Simulation summary

DFT (r2SCAN) gives FeSN (Pmn21) (remark: doubtful: the cell and its end members may not have kept one structure) a ΔH_mix relative to FeN2 (Pnnm) and FeS2 (Pnnm) of 126.1 meV per atom.
DFT (r2SCAN) predicts that Ba2Cd (I4/mmm) has a DOS within ~0.4 eV of EF of 0.959 states/eV per atom.
DFT (PBEsol) predicts that nickel substituting for silicon (Ni_Si) (4-fold site) in Pt2Si3 (P63/mmc) (1 out of 18) has a DOS within ~0.4 eV of EF of 0.309 states/eV per atom.
r2SCAN+rVV10 predicts that N2H3I3 (P21/m) has a calculated maximum bandgap in the neighbourhood of the Fermi energy of 0.843 eV and a calculated ε(lowest unoccupied) − ε(highest occupied) of 0.843 eV.
DFT (PBEsol) predicts that IrPt4Ni7 (P-3m1) has a lattice parameter a of 2.647 Å and a lattice constant c of 24.80 Å.
hybrid DFT (HSE06) predicts that a neutral Y-on-Al antisite in MgY2Al (P4/mmm) (32-atom cell, from the pure elements) (remark: doubtful: it includes the strain energy of another functional's geometry) has an E_f of 1.97 eV.
DFT (r2SCAN) gives the (100) surface of Ga2Al3As3Sb2 (I-4m2) (4.2 Å film) a calculated energy gap of 1.36 eV.
DFT (r2SCAN) predicts that the (110) surface of ScNi2Zn (P4/mmm) (11.0 Å film) has a calculated energy gap of 0.00 eV.
HISS gives gallium substituting for silicon (Ga_Si) (5-fold site) in Y2NbIr4Si3 (P-4m2) (1 out of 12) a DOS within ~0.4 eV of EF of 0.411 states/eV per atom.
B1WC gives a neutral interstitial hydrogen atom (H_i) in SrPtO3 (Cmcm) (cell size N_atoms = 30) (remark: doubtful) a calculated maximum bandgap in the neighbourhood of the Fermi energy of 1.031 eV.
DFT (r2SCAN) gives neutral antisite yttrium on the palladium sublattice (Y_Pd) (next to 8 Pd and 4 Y) in YPd6Al (P4/mmm) (cell size N_atoms = 32) a mean outward NN displacement Δr around the defect of 0.049 Å and a maximum host-atom displacement Δr_max of 0.198 Å.
DFT (r2SCAN) predicts that a sheet of CoC4N2H4Cl2 has an electron affinity of 4.17 eV.